DFT results

Sc2Pd4GaSn (space group R-3m), Mössbauer signal from 119Sn nuclei
functional: DFT-r2SCAN
Sn Mössbauer isomer shift with respect to CaSnO3 or SnO2: 1.46 mm/s
Sn quadrupole splitting: 0.02 mm/s
EFG Vzz (Sn): -0.27 ×10²¹ V/m²
EFG asymmetry parameter η at the Sn site: 0.00

Ca3RhIn3Sn2 (space group P-62m), Mössbauer signal from 119Sn nuclei
functional: DFT-r2SCAN
Sn Mössbauer isomer shift with respect to CaSnO3 or SnO2: 1.99 mm/s
Sn quadrupole splitting: 1.82 mm/s
EFG Vzz (Sn): -22.0 ×10²¹ V/m²
EFG asymmetry parameter η at the Sn site: 0.00

Cu6AgSn (space group P-6m2), Mössbauer signal from 119Sn nuclei
functional: DFT-r2SCAN
Sn Mössbauer isomer shift with respect to CaSnO3 or SnO2: 1.53 mm/s
Sn quadrupole splitting: -0.03 mm/s

Hf6NiSn2 (space group P-62m), 119Sn Mössbauer spectrum
functional: DFT-r2SCAN
Sn Mössbauer isomer shift with respect to CaSnO3 or SnO2: 1.65 mm/s
Sn quadrupole splitting: -1.11 mm/s
EFG Vzz (Sn): 13.4 ×10²¹ V/m²
EFG asymmetry parameter η at the Sn site: 0.00

NaLiSnF6 (space group P-31c), Mössbauer signal from 119Sn nuclei
functional: DFT-r2SCAN
Sn Mössbauer isomer shift with respect to CaSnO3 or SnO2: -0.26 mm/s
Sn quadrupole splitting: -0.31 mm/s
EFG Vzz (Sn): 3.77 ×10²¹ V/m²
EFG asymmetry parameter η at the Sn site: 0.00

La5GaSn2 (space group I4/mcm), 119Sn Mössbauer spectrum
functional: DFT-r2SCAN
Sn Mössbauer isomer shift with respect to CaSnO3 or SnO2: 1.86 mm/s
Sn quadrupole splitting: -0.82 mm/s
EFG Vzz (Sn): 8.80 ×10²¹ V/m²
EFG asymmetry parameter η at the Sn site: 0.87

Hf5MnSn2 (space group I4/mcm), Mössbauer signal from 119Sn nuclei
functional: DFT-r2SCAN
Sn Mössbauer isomer shift with respect to CaSnO3 or SnO2: 1.62 mm/s
Sn quadrupole splitting: -1.35 mm/s
EFG Vzz (Sn): 14.7 ×10²¹ V/m²
EFG asymmetry parameter η at the Sn site: 0.82

ZrSnS3 (space group P21/m), Mössbauer signal from 119Sn nuclei
functional: r²SCAN+rVV10
Sn Mössbauer isomer shift with respect to CaSnO3 or SnO2: 3.49 mm/s
Sn quadrupole splitting: -1.02 mm/s
EFG Vzz (Sn): 11.2 ×10²¹ V/m²
EFG asymmetry parameter η at the Sn site: 0.80

Sr2AuSn (space group P4/mmm), Mössbauer signal from 119Sn nuclei
functional: DFT-r2SCAN
Sn Mössbauer isomer shift with respect to CaSnO3 or SnO2: 2.16 mm/s
Sn quadrupole splitting: -1.58 mm/s
EFG Vzz (Sn): 19.1 ×10²¹ V/m²
EFG asymmetry parameter η at the Sn site: 0.00

HfTi2Sn (space group Cmcm), Mössbauer signal from 119Sn nuclei
functional: DFT-r2SCAN
Sn Mössbauer isomer shift with respect to CaSnO3 or SnO2: 1.63 mm/s
Sn quadrupole splitting: 0.07 mm/s
EFG Vzz (Sn): -0.86 ×10²¹ V/m²
EFG asymmetry parameter η at the Sn site: 0.11

NaSn2SbCl8 (space group P2/m), 119Sn Mössbauer spectrum
functional: r²SCAN+rVV10
Sn Mössbauer isomer shift with respect to CaSnO3 or SnO2: 4.28 mm/s
Sn quadrupole splitting: 0.34 mm/s
EFG Vzz (Sn): -4.08 ×10²¹ V/m²
EFG asymmetry parameter η at the Sn site: 0.33

ZrNiIrSn (space group F-43m), Mössbauer signal from 119Sn nuclei
functional: DFT-r2SCAN
Sn Mössbauer isomer shift with respect to CaSnO3 or SnO2: 1.22 mm/s
Sn quadrupole splitting: 0.00 mm/s

MgPt9Sn2 (space group P4/mmm), Mössbauer signal from 119Sn nuclei
functional: DFT-r2SCAN
Sn Mössbauer isomer shift with respect to CaSnO3 or SnO2: 1.46 mm/s
Sn quadrupole splitting: -0.08 mm/s
EFG Vzz (Sn): 0.99 ×10²¹ V/m²
EFG asymmetry parameter η at the Sn site: 0.00

La8IrSn2 (space group C2/m), 119Sn Mössbauer spectrum
functional: DFT-r2SCAN
Sn Mössbauer isomer shift with respect to CaSnO3 or SnO2: 1.82 mm/s
Sn quadrupole splitting: 0.49 mm/s
EFG Vzz (Sn): -5.36 ×10²¹ V/m²
EFG asymmetry parameter η at the Sn site: 0.81

Y12Zn6Sn (space group Im-3), 119Sn Mössbauer spectrum
functional: DFT-r2SCAN
Sn Mössbauer isomer shift with respect to CaSnO3 or SnO2: 1.64 mm/s
Sn quadrupole splitting: 0.00 mm/s

ZnMnSnO4 (space group P4122), Mössbauer signal from 119Sn nuclei
functional: DFT-r2SCAN
Sn Mössbauer isomer shift with respect to CaSnO3 or SnO2: 0.67 mm/s
Sn quadrupole splitting: 0.02 mm/s
EFG Vzz (Sn): -0.173 ×10²¹ V/m²
EFG asymmetry parameter η at the Sn site: 0.80

Y2RuSn2 (space group Ibam), 119Sn Mössbauer spectrum
functional: DFT-r2SCAN
Sn Mössbauer isomer shift with respect to CaSnO3 or SnO2: 1.86 mm/s
Sn quadrupole splitting: 1.30 mm/s
EFG Vzz (Sn): -15.4 ×10²¹ V/m²
EFG asymmetry parameter η at the Sn site: 0.36

AuSnSe2 (space group R-3m), Mössbauer signal from 119Sn nuclei
functional: r²SCAN+rVV10
Sn Mössbauer isomer shift with respect to CaSnO3 or SnO2: 2.86 mm/s
Sn quadrupole splitting: -0.11 mm/s
EFG Vzz (Sn): 1.27 ×10²¹ V/m²
EFG asymmetry parameter η at the Sn site: 0.00

Mg4SnSi (space group P4/mmm), Mössbauer signal from 119Sn nuclei
functional: DFT-r2SCAN
Sn Mössbauer isomer shift with respect to CaSnO3 or SnO2: 1.70 mm/s
Sn quadrupole splitting: -0.29 mm/s
EFG Vzz (Sn): 3.45 ×10²¹ V/m²
EFG asymmetry parameter η at the Sn site: 0.00

LaNiCuGaSn (space group P4/nmm), 119Sn Mössbauer spectrum
functional: DFT-r2SCAN
Sn Mössbauer isomer shift with respect to CaSnO3 or SnO2: 1.75 mm/s
Sn quadrupole splitting: -0.24 mm/s
EFG Vzz (Sn): 2.88 ×10²¹ V/m²
EFG asymmetry parameter η at the Sn site: 0.00

Mg2Zn2Sn (space group Cmmm), 119Sn Mössbauer spectrum
functional: DFT-r2SCAN
Sn Mössbauer isomer shift with respect to CaSnO3 or SnO2: 2.23 mm/s
Sn quadrupole splitting: -0.86 mm/s
EFG Vzz (Sn): 10.4 ×10²¹ V/m²
EFG asymmetry parameter η at the Sn site: 0.15

Na2FeSn(PO4)3 (space group C2), Mössbauer signal from 119Sn nuclei
functional: DFT-r2SCAN
Sn Mössbauer isomer shift with respect to CaSnO3 or SnO2: -0.29 mm/s
Sn quadrupole splitting: -0.10 mm/s
EFG Vzz (Sn): 1.05 ×10²¹ V/m²
EFG asymmetry parameter η at the Sn site: 0.81

Zr3SnO4F6 (space group Fm-3m), Mössbauer signal from 119Sn nuclei
functional: DFT-r2SCAN
Sn Mössbauer isomer shift with respect to CaSnO3 or SnO2: 4.57 mm/s
Sn quadrupole splitting: 0.00 mm/s

Sr3Sn2Bi4 (space group C2/c), Mössbauer signal from 119Sn nuclei
functional: r²SCAN+rVV10
Sn Mössbauer isomer shift with respect to CaSnO3 or SnO2: 2.50 mm/s
Sn quadrupole splitting: 0.98 mm/s
EFG Vzz (Sn): 10.3 ×10²¹ V/m²
EFG asymmetry parameter η at the Sn site: 0.98

Mg8Au2Sn (space group Cm), Mössbauer signal from 119Sn nuclei
functional: DFT-r2SCAN
Sn Mössbauer isomer shift with respect to CaSnO3 or SnO2: 1.94 mm/s
Sn quadrupole splitting: -0.26 mm/s
EFG Vzz (Sn): 3.06 ×10²¹ V/m²
EFG asymmetry parameter η at the Sn site: 0.48

MgSc2SnO6 (space group R3), Mössbauer signal from 119Sn nuclei
functional: DFT-r2SCAN
Sn Mössbauer isomer shift with respect to CaSnO3 or SnO2: 0.17 mm/s
Sn quadrupole splitting: -0.19 mm/s
EFG Vzz (Sn): 2.28 ×10²¹ V/m²
EFG asymmetry parameter η at the Sn site: 0.00

Ba2Zn4In3Sn (space group P-4m2), Mössbauer signal from 119Sn nuclei
functional: DFT-r2SCAN
Sn Mössbauer isomer shift with respect to CaSnO3 or SnO2: 2.18 mm/s
Sn quadrupole splitting: 1.19 mm/s
EFG Vzz (Sn): -14.4 ×10²¹ V/m²
EFG asymmetry parameter η at the Sn site: 0.00

UFe5Sn (space group Pnma), Mössbauer signal from 119Sn nuclei
functional: DFT-r2SCAN
Sn Mössbauer isomer shift with respect to CaSnO3 or SnO2: 1.52 mm/s
Sn quadrupole splitting: -0.51 mm/s
EFG Vzz (Sn): 5.58 ×10²¹ V/m²
EFG asymmetry parameter η at the Sn site: 0.85

Ni3SnTe5 (space group P2/m), 119Sn Mössbauer spectrum
functional: DFT-r2SCAN
Sn Mössbauer isomer shift with respect to CaSnO3 or SnO2: 2.54 mm/s
Sn quadrupole splitting: -0.96 mm/s
EFG Vzz (Sn): 11.1 ×10²¹ V/m²
EFG asymmetry parameter η at the Sn site: 0.50

Ca2InSn (space group Fm-3m), Mössbauer signal from 119Sn nuclei
functional: DFT-r2SCAN
Sn Mössbauer isomer shift with respect to CaSnO3 or SnO2: 2.17 mm/s
Sn quadrupole splitting: 0.00 mm/s

La2Fe2Sn2C (space group C2/m), Mössbauer signal from 119Sn nuclei
functional: DFT-r2SCAN
Sn Mössbauer isomer shift with respect to CaSnO3 or SnO2: 1.83 mm/s
Sn quadrupole splitting: -1.47 mm/s
EFG Vzz (Sn): 16.8 ×10²¹ V/m²
EFG asymmetry parameter η at the Sn site: 0.59

CsNaSnBr4 (space group P21/m), 119Sn Mössbauer spectrum
functional: r²SCAN+rVV10
Sn Mössbauer isomer shift with respect to CaSnO3 or SnO2: 4.02 mm/s
Sn quadrupole splitting: 0.80 mm/s
EFG Vzz (Sn): -9.65 ×10²¹ V/m²
EFG asymmetry parameter η at the Sn site: 0.15